| Crystal | Symmetry | Functional | Result |
|---|---|---|---|
| C22H24N6O12Zn2 | P-1, #2 | r²SCAN+rVV10 | field gradient Vzz (Zn) -4.80 ×10²¹ V/m²; field gradient's asymmetry (Zn) 0.11; quadrupole coupling size (Zn) 14.2 MHz; highest NQR line (Zn) 4.24 MHz |
| Ba2PdAgAl6 | R-3m | r²SCAN | field gradient Vzz (Ba) -11.0 ×10²¹ V/m²; field gradient's asymmetry (Ba) 0.00; quadrupole coupling size (Ba) 62.7 MHz; highest NQR line (Ba) 31.3 MHz; field gradient Vzz (Pd) 0.24 ×10²¹ V/m²; field gradient's asymmetry (Pd) 0.00 |
| In2Zn2Rh3 | C2/m, #12 | r²SCAN | field gradient Vzz (Zn) -5.06 ×10²¹ V/m²; field gradient's asymmetry (Zn) 0.67; quadrupole coupling size (Zn) 14.9 MHz; highest NQR line (Zn) 4.17 MHz; field gradient Vzz (In) 10.6 ×10²¹ V/m²; field gradient's asymmetry (In) 0.29 |
| BiPbLiCl6 | P-31c, #163 | r²SCAN+rVV10 | field gradient Vzz (Li) -0.012 ×10²¹ V/m²; field gradient's asymmetry (Li) 0.00; quadrupole coupling size (Li) 0.011 MHz; highest NQR line (Li) 0.006 MHz; field gradient Vzz (Pb) 0.25 ×10²¹ V/m²; field gradient's asymmetry (Pb) 0.00 |
| Na6BeO4 | P63mc | r²SCAN | field gradient Vzz (Be) -0.103 ×10²¹ V/m²; field gradient's asymmetry (Be) 0.00; quadrupole coupling size (Be) 0.131 MHz; highest NQR line (Be) 0.066 MHz |
| ZrBi2CaO6 | R3, #146 | r²SCAN | field gradient Vzz (Ca) 2.39 ×10²¹ V/m²; field gradient's asymmetry (Ca) 0.00; quadrupole coupling size (Ca) 2.36 MHz; highest NQR line (Ca) 0.505 MHz; field gradient Vzz (Zr) 7.21 ×10²¹ V/m²; field gradient's asymmetry (Zr) 0.00 |
| RhMgBaSi | P4/nmm, #129 | r²SCAN | field gradient Vzz (Ba) -12.5 ×10²¹ V/m²; field gradient's asymmetry (Ba) 0.00; quadrupole coupling size (Ba) 71.1 MHz; highest NQR line (Ba) 35.6 MHz; field gradient Vzz (Mg) 0.45 ×10²¹ V/m²; field gradient's asymmetry (Mg) 0.00 |
| Pr2Pd2Cd | P4/mbm | r²SCAN | field gradient Vzz (Pd) 9.24 ×10²¹ V/m²; field gradient's asymmetry (Pd) 0.46; quadrupole coupling size (Pd) 148 MHz; highest NQR line (Pd) 42.6 MHz; field gradient Vzz (Cd) 4.72 ×10²¹ V/m²; field gradient's asymmetry (Cd) 0.00 |
| NpSrTlBr6 | P-31c, #163 | r²SCAN+U | field gradient Vzz (Tl) 1.33 ×10²¹ V/m²; field gradient's asymmetry (Tl) 0.00; field gradient Vzz (Sr) 1.71 ×10²¹ V/m²; field gradient's asymmetry (Sr) 0.00; quadrupole coupling size (Sr) 12.6 MHz; highest NQR line (Sr) 2.10 MHz |
| ZnPb2O2Br2 | C2/m, #12 | r²SCAN+rVV10 | field gradient Vzz (O) 2.90 ×10²¹ V/m²; field gradient's asymmetry (O) 0.57; quadrupole coupling size (O) 1.79 MHz; highest NQR line (O) 0.509 MHz; field gradient Vzz (Br) 5.14 ×10²¹ V/m²; field gradient's asymmetry (Br) 0.02 |
| C13H14Cl2N4OZn | P2/c, #13 | r²SCAN+rVV10 | field gradient Vzz (Zn) 4.61 ×10²¹ V/m²; field gradient's asymmetry (Zn) 0.14; quadrupole coupling size (Zn) 13.6 MHz; highest NQR line (Zn) 4.06 MHz; field gradient Vzz (O) -12.2 ×10²¹ V/m²; field gradient's asymmetry (O) 0.89 |
| Ba8PdAu2 | C2/m | r²SCAN | field gradient Vzz (Pd) -8.58 ×10²¹ V/m²; field gradient's asymmetry (Pd) 0.59; quadrupole coupling size (Pd) 137 MHz; highest NQR line (Pd) 38.8 MHz |
| NbRbCl6 | C2/c, #15 | r²SCAN+rVV10 | field gradient Vzz (Rb) -0.23 ×10²¹ V/m²; field gradient's asymmetry (Rb) 0.28; quadrupole coupling size (Rb) 0.757 MHz; highest NQR line (Rb) 0.384 MHz; field gradient Vzz (Nb) -0.26 ×10²¹ V/m²; field gradient's asymmetry (Nb) 0.18 |
| Co3Hf7 | P6_3mc, #186 | r²SCAN | field gradient Vzz (Co) 9.09 ×10²¹ V/m²; field gradient's asymmetry (Co) 0.22; quadrupole coupling size (Co) 92.3 MHz; highest NQR line (Co) 19.7 MHz |
| AlInCu2Pd2Ti2 | P-4m2, #115 | r²SCAN | field gradient Vzz (Al) 0.41 ×10²¹ V/m²; field gradient's asymmetry (Al) 0.00; quadrupole coupling size (Al) 1.44 MHz; highest NQR line (Al) 0.433 MHz |
| GaIr4Zr2Si3 | P-4m2, #115 | r²SCAN | field gradient Vzz (Zr) 5.39 ×10²¹ V/m²; field gradient's asymmetry (Zr) 0.10; quadrupole coupling size (Zr) 23.0 MHz; highest NQR line (Zr) 6.87 MHz; field gradient Vzz (Ga) -1.86 ×10²¹ V/m²; field gradient's asymmetry (Ga) 0.00 |
| Ga3AgCa3Si2 | P-62m, #189 | r²SCAN | field gradient Vzz (Ga) -4.49 ×10²¹ V/m²; field gradient's asymmetry (Ga) 0.13; quadrupole coupling size (Ga) 18.6 MHz; highest NQR line (Ga) 9.31 MHz; field gradient Vzz (Si) -5.44 ×10²¹ V/m²; field gradient's asymmetry (Si) 0.00 |
| Li3CmTe3 | R-3, #148 | r²SCAN+rVV10 | field gradient Vzz (Li) -0.019 ×10²¹ V/m²; field gradient's asymmetry (Li) 0.44; quadrupole coupling size (Li) 0.018 MHz; highest NQR line (Li) 0.009 MHz; field gradient Vzz (Te) -4.02 ×10²¹ V/m²; field gradient's asymmetry (Te) 0.81 |
| PuCa2NaF8 | I4/mmm, #139 | r²SCAN+U | field gradient Vzz (Na) 0.22 ×10²¹ V/m²; field gradient's asymmetry (Na) 0.39; quadrupole coupling size (Na) 0.547 MHz; highest NQR line (Na) 0.281 MHz; field gradient Vzz (Ca) 0.31 ×10²¹ V/m²; field gradient's asymmetry (Ca) 0.34 |
| silver copper sulfide | Pnma, #62 | r²SCAN | field gradient Vzz (Ag) -12.4 ×10²¹ V/m²; field gradient's asymmetry (Ag) 0.13; field gradient Vzz (Cu) 11.1 ×10²¹ V/m²; field gradient's asymmetry (Cu) 0.06; quadrupole coupling size (Cu) 59.1 MHz; highest NQR line (Cu) 29.5 MHz |
| Li2CeFeH8 | P2/m | r²SCAN | field gradient Vzz (Li) -0.07 ×10²¹ V/m²; field gradient's asymmetry (Li) 0.98; quadrupole coupling size (Li) 0.068 MHz; highest NQR line (Li) 0.039 MHz; field gradient Vzz (Fe) 11.1 ×10²¹ V/m²; field gradient's asymmetry (Fe) 0.02 |
| Hf6PtAu | Pm-3 | r²SCAN | field gradient Vzz (Hf) 27.4 ×10²¹ V/m²; field gradient's asymmetry (Hf) 0.32; quadrupole coupling size (Hf) 2236 MHz; highest NQR line (Hf) 474 MHz; field gradient Vzz (Pt) 0.00 ×10²¹ V/m²; field gradient Vzz (Au) 0.00 ×10²¹ V/m² |
| PuCuBa2O6 | I4/m, #87 | r²SCAN+U | field gradient Vzz (Ba) -1.82 ×10²¹ V/m²; field gradient's asymmetry (Ba) 0.27; quadrupole coupling size (Ba) 10.4 MHz; highest NQR line (Ba) 5.25 MHz; field gradient Vzz (Cu) -13.0 ×10²¹ V/m²; field gradient's asymmetry (Cu) 0.02 |
| RuTlO3 | R-3, #148 | r²SCAN+rVV10 | field gradient Vzz (O) -4.89 ×10²¹ V/m²; field gradient's asymmetry (O) 0.27; quadrupole coupling size (O) 3.03 MHz; highest NQR line (O) 0.896 MHz |